DFT results

CoInSn in F4̄3m by DFT-r2SCAN => absorption of a small sphere in water (400 to 700 nm) 16 μm²/μm³, absorption of a small sphere in water (700 to 1350 nm) 5.5 μm²/μm³
Zr₃Pt₅ in P4/mmm by DFT-r2SCAN => absorption of a small sphere in water (400 to 700 nm) 9.0 μm²/μm³, absorption of a small sphere in water (700 to 1350 nm) 7.9 μm²/μm³
TiTaRhPt in I-4m2 by DFT-r2SCAN => absorption of a small sphere in water (400 to 700 nm) 10 μm²/μm³, absorption of a small sphere in water (700 to 1350 nm) 4.4 μm²/μm³
Ag₂CdSnS₄ in Pm by r2SCAN+rVV10 => absorption of a small sphere in water (400 to 700 nm) 5.1 μm²/μm³, absorption of a small sphere in water (700 to 1350 nm) 2.1 μm²/μm³
YSc2AlO in P4/mmm by DFT-r2SCAN => absorption of a small sphere in water (400 to 700 nm) 18 μm²/μm³, absorption of a small sphere in water (700 to 1350 nm) 4.2 μm²/μm³
NbMnIr₂ in P4/mmm by DFT-r2SCAN => absorption of a small sphere in water (400 to 700 nm) 7.4 μm²/μm³, absorption of a small sphere in water (700 to 1350 nm) 3.6 μm²/μm³
SrScIrO₆ in P312 by DFT-r2SCAN => absorption of a small sphere in water (400 to 700 nm) 25 μm²/μm³, absorption of a small sphere in water (700 to 1350 nm) 1.8 μm²/μm³
TmIn in Pm-3m by DFT-r2SCAN => absorption of a small sphere in water (400 to 700 nm) 13 μm²/μm³, absorption of a small sphere in water (700 to 1350 nm) 3.6 μm²/μm³
HfZr₂NiCu₂Al₃ in Amm2 by DFT-r2SCAN => absorption of a small sphere in water (400 to 700 nm) 15 μm²/μm³, absorption of a small sphere in water (700 to 1350 nm) 4.9 μm²/μm³
CrMnIrGa in F4̄3m by DFT-r2SCAN => absorption of a small sphere in water (400 to 700 nm) 11 μm²/μm³, absorption of a small sphere in water (700 to 1350 nm) 4.7 μm²/μm³
ordered BaMg₁.₅Cd₀.₅ in P6₃/mmc by DFT-r2SCAN => absorption of a small sphere in water (400 to 700 nm) 25 μm²/μm³, absorption of a small sphere in water (700 to 1350 nm) 5.1 μm²/μm³
Zr6NiBi2 in P-62m by DFT-r2SCAN => absorption of a small sphere in water (400 to 700 nm) 14 μm²/μm³, absorption of a small sphere in water (700 to 1350 nm) 4.7 μm²/μm³